HSE06 with spin–orbit coupling predicts that n-type carriers in InAl7N8 [Cm, No. 8] has a Seebeck coefficient at 900 K and a carrier concentration of 1e+18 cm⁻³ of -481 μV/K, a Seebeck coefficient at 900 K and a carrier concentration of 1e+19 cm⁻³ of -286 μV/K and a Seebeck coefficient at 900 K and a carrier concentration of 1e+20 cm⁻³ of -116 μV/K. r²SCAN with spin–orbit coupling predicts that electrons in Hf2SeS3 [P-3m1] (remark: The undoped crystal's own electrons and holes change the coefficient by 10 μV/K or more up to 10¹⁸ per cm³ at 900 K, and the second set's often at heavier doping and lower temperature too. Those values hang on the gap, and on giving electrons and holes the same relaxation time. r2SCAN usually makes a gap too narrow. HSE06 gives these bands a gap of 1.44 eV) has a Seebeck coefficient at 900 K and a carrier concentration of 1e+18 cm⁻³ of -558 μV/K, a Seebeck coefficient at 900 K and a carrier concentration of 1e+19 cm⁻³ of -491 μV/K, a Seebeck coefficient at 900 K and a carrier concentration of 1e+20 cm⁻³ of -310 μV/K and a Seebeck coefficient at 900 K and a carrier concentration of 1e+21 cm⁻³ of -170 μV/K. r²SCAN with spin–orbit coupling gives n-type carriers in pseudobrookite-type magnesium dititanate a Seebeck coefficient at 900 K and a carrier concentration of 1e+18 cm⁻³ of -770 μV/K, a Seebeck coefficient at 900 K and a carrier concentration of 1e+19 cm⁻³ of -572 μV/K, a Seebeck coefficient at 900 K and a carrier concentration of 1e+20 cm⁻³ of -374 μV/K and a Seebeck coefficient at 900 K and a carrier concentration of 1e+21 cm⁻³ of -177 μV/K. r²SCAN with spin–orbit coupling predicts that hole-type charge carriers in Cd2Si2AsP3 [C2, No. 5] has a Seebeck coefficient at 900 K and a carrier concentration of 1e+18 cm⁻³ of 709 μV/K, a Seebeck coefficient at 900 K and a carrier concentration of 1e+19 cm⁻³ of 512 μV/K, a Seebeck coefficient at 900 K and a carrier concentration of 1e+20 cm⁻³ of 324 μV/K and a Seebeck coefficient at 900 K and a carrier concentration of 1e+21 cm⁻³ of 159 μV/K. r²SCAN with spin–orbit coupling gives holes in ZnInGaO4 [R3m] a Seebeck coefficient at 900 K and a carrier concentration of 1e+18 cm⁻³ of 787 μV/K, a Seebeck coefficient at 900 K and a carrier concentration of 1e+19 cm⁻³ of 589 μV/K, a Seebeck coefficient at 900 K and a carrier concentration of 1e+20 cm⁻³ of 391 μV/K and a Seebeck coefficient at 900 K and a carrier concentration of 1e+21 cm⁻³ of 200 μV/K. HSE06 with spin–orbit coupling gives n-type carriers in Tl3ScF6 [Fm-3m, No. 225] a Seebeck coefficient at 900 K and a carrier concentration of 1e+18 cm⁻³ of -723 μV/K, a Seebeck coefficient at 900 K and a carrier concentration of 1e+19 cm⁻³ of -524 μV/K, a Seebeck coefficient at 900 K and a carrier concentration of 1e+20 cm⁻³ of -327 μV/K and a Seebeck coefficient at 900 K and a carrier concentration of 1e+21 cm⁻³ of -133 μV/K. HSE06 with spin–orbit coupling gives hole-type charge carriers in SrAg2GeS4 [I222, No. 23] a Seebeck coefficient at 900 K and a carrier concentration of 1e+18 cm⁻³ of 538 μV/K, a Seebeck coefficient at 900 K and a carrier concentration of 1e+19 cm⁻³ of 342 μV/K and a Seebeck coefficient at 900 K and a carrier concentration of 1e+20 cm⁻³ of 160 μV/K. HSE06 with spin–orbit coupling predicts that n-type carriers in LaCoC2 [Cc, No. 9] has a Seebeck coefficient at 900 K and a carrier concentration of 1e+18 cm⁻³ of -46 μV/K, a Seebeck coefficient at 900 K and a carrier concentration of 1e+19 cm⁻³ of -68 μV/K, a Seebeck coefficient at 900 K and a carrier concentration of 1e+20 cm⁻³ of -197 μV/K and a Seebeck coefficient at 900 K and a carrier concentration of 1e+21 cm⁻³ of -138 μV/K. r²SCAN with spin–orbit coupling gives n-type carriers in Ba2MgSbAs [Cmc21, No. 36] a Seebeck coefficient at 900 K and a carrier concentration of 1e+18 cm⁻³ of -555 μV/K, a Seebeck coefficient at 900 K and a carrier concentration of 1e+19 cm⁻³ of -367 μV/K, a Seebeck coefficient at 900 K and a carrier concentration of 1e+20 cm⁻³ of -190 μV/K and a Seebeck coefficient at 900 K and a carrier concentration of 1e+21 cm⁻³ of -84 μV/K. HSE06 with spin–orbit coupling predicts that n-type carriers in ZnBeSe2 [I-42d, No. 122] has a Seebeck coefficient at 900 K and a carrier concentration of 1e+18 cm⁻³ of -595 μV/K, a Seebeck coefficient at 900 K and a carrier concentration of 1e+19 cm⁻³ of -399 μV/K, a Seebeck coefficient at 900 K and a carrier concentration of 1e+20 cm⁻³ of -221 μV/K and a Seebeck coefficient at 900 K and a carrier concentration of 1e+21 cm⁻³ of -96 μV/K. HSE06 with spin–orbit coupling gives n-type carriers in Rb2Li14Pb3O14 [Immm, No. 71] a Seebeck coefficient at 900 K and a carrier concentration of 1e+18 cm⁻³ of -568 μV/K, a Seebeck coefficient at 900 K and a carrier concentration of 1e+19 cm⁻³ of -370 μV/K, a Seebeck coefficient at 900 K and a carrier concentration of 1e+20 cm⁻³ of -184 μV/K and a Seebeck coefficient at 900 K and a carrier concentration of 1e+21 cm⁻³ of -51 μV/K. HSE06 with spin–orbit coupling gives electrons in Cu3PSe4 [I-42m] a Seebeck coefficient at 900 K and a carrier concentration of 1e+18 cm⁻³ of -462 μV/K, a Seebeck coefficient at 900 K and a carrier concentration of 1e+19 cm⁻³ of -410 μV/K, a Seebeck coefficient at 900 K and a carrier concentration of 1e+20 cm⁻³ of -224 μV/K and a Seebeck coefficient at 900 K and a carrier concentration of 1e+21 cm⁻³ of -95 μV/K.